Iridium-on-silicon-site plus silicon monovacancy pair in iridium monosilicide (space group Pnma) was studied in GGA-PBEsol (remark: the same calculation in r2SCAN missed its lab check on diffusion in compounds; the perfect crystal would probably distort at 0 K; the crystal distorts easily, so it may depend on the cell; may not be converged with the cell's size), where its total diffusion barrier along the b axis including defect formation, at stoichiometry and 300 °C equals 4.36 eV.
the Ni adatom on Si-terminated fluorite NiSi2(311) (ideal cut, lowest-energy termination) was studied in GGA-PBEsol (remark: the same calculation in r2SCAN missed its lab check on pure metals' adatoms; its lowest form is Ni on Si's site plus Si adatom; which defect holds an off-stoichiometry is unsure; a lower path may exist; a lower form of the defect may exist; this ideal face wouldn't be stable in equilibrium), where its total activation energy of diffusion (E<sub>form</sub> + E<sub>mig</sub>) in the [0-11] direction, stoichiometric crystal at 300 °C equals 1.44 eV and its diffusion activation energy normal to [0-11], including the defect formation energy, for the stoichiometric crystal at 300 °C equals 2.36 eV.